Q: What does r²SCAN give for thallium nickel neptunium sulfide (Tl2Ni2NpS4) [C2/m]?
A: The formation energy is -0.91 eV per atom.

Q: What does r²SCAN give for La3YSn12 intermetallic [P4/mmm]?
A: The formation energy is -0.52 eV per atom.